Task: estimate the r2SCAN+rVV10 result for a neutral Te vacancy in PbTb5Te4 (I4/m) (remark: 4f moments left out).
Answer: net magnetic moment of the vacancy supercell relative to the pristine supercell 0.00 μ_B

Q: What does DFT-HSE06 give for B$_{7}$Fe$_{8}$Li$_{16}$MgO$_{32}$ (P1)?
A: The ρ$_{calc}$ is 3.16 g cm⁻³ and the decomposition energy (negative if stable) is 69 meV atom⁻¹.

Task: estimate the DFT-HSE06 result for zirconium diarsenide (Pnma).
Answer: calculated energy gap 0.00 eV

Q: What does r2SCAN+rVV10 give for Hf3Sn (Cmcm)?
A: The heat of formation is -0.28 eV atom⁻¹.